{"compound": "H₂NiO₂", "space_group": "P3̄m1, trigonal", "system": "two-dimensional (2D) nanosheet, 3 layers", "method": "DFT-HSE06", "valence band maximum below the vacuum level [eV]": 4.28}
{"compound": "LiCrSSe", "space_group": "R3m, rhombohedral", "method": "DFT-r2SCAN", "largest local spin magnetic moment μ_spin [μ_B]": 3.108}
{"compound": "ordered PbS₀.₅Se₀.₅", "space_group": "R3̄m, rhombohedral", "system": "neutral S monovacancy, 28-atom cell", "method": "DFT-PBEsol", "average outward relaxation of the first-neighbor shell around the defect [Å]": -0.057, "largest host-atom relaxation distance [Å]": 0.064}
{"compound": "TiWRuCu", "space_group": "P4mm, tetragonal", "method": "DFT-PBEsol", "E_f [eV per atom]": 0.04}
{"compound": "ordered Cd₀.₂Zn₀.₈S₀.₈Te₀.₂", "space_group": "Cm, monoclinic", "method": "PBEsol0", "computed band gap [eV]": 1.73}
{"compound": "WMoSe4", "space_group": "Pmmn", "system": "neutral W vacancy, 24-atom cell, from the pure elements", "method": "rev-vdW-DF2", "defect formation energy [eV]": 4.67}
{"compound": "In₂AlP₂As", "space_group": "P3m1, trigonal", "system": "(112̄0) facet, 4.2 Å film", "method": "PBE0@PBE", "valence band maximum below the vacuum level [eV]": 6.27}
{"compound": "GaS (gallium(II) sulfide)", "space_group": "R3̄m, rhombohedral", "system": "neutral Ga monovacancy, under +2.4% of biaxial strain in the (0001) plane, 64-atom cell", "method": "PBE+D3(BJ)", "average outward relaxation of the first-neighbor shell around the defect [Å]": -0.596, "largest host-atom relaxation distance [Å]": 1.203}
{"compound": "CoNiGeSi", "space_group": "P21", "system": "(100) surface, 13.5 Å film", "method": "DFT-PBE", "workfunction [eV]": 4.59}
{"compound": "C54 TiGe2", "space_group": "Fddd", "method": "DFT (LDA)", "density of states within about 0.2 eV of the Fermi energy [states/eV per atom]": 0.374}
{"compound": "Li₂AgSn", "space_group": "Fm3̄m, cubic", "system": "(110) facet, 6.7 Å film", "method": "DFT (LDA)", "computed band gap [eV]": 0.00}
{"compound": "CdGeHf₂Cl₁₂", "space_group": "R3̄m, rhombohedral", "method": "rev-vdW-DF2", "CdHfCl₆–GeHfCl₆ mixing energy (R3̄m endmembers as reference) [meV per atom]": -0.766}
{"compound": "Mg2SnO4", "space_group": "Pbam", "system": "(010) surface, 14.7 Å film", "method": "DFT-PBEsol", "average nearest-neighbor distance [Å]": 1.994, "z_max − z_min of the slab's atomic positions [Å]": 13.09, "minimum atomic pair distance r_min [Å]": 1.867}
{"compound": "CsKO", "space_group": "F4̄3m, cubic", "system": "(110) facet, 9.3 Å film", "method": "DFT (LDA)", "γ_surf [J/m²]": 0.23}
{"compound": "PtCu3", "space_group": "Pm-3m", "system": "(111) surface, 6.5 Å film", "method": "MEAM (force field)", "γ_surf [J/m²]": 1.39}
{"compound": "AlN", "space_group": "Fm-3m", "system": "(110) surface, 12.9 Å film", "method": "DFT-r2SCAN", "electron affinity [eV]": 3.23, "measured": "AlN (wurtzite, P63mc): electron affinity 1.9 eV (298 K)"}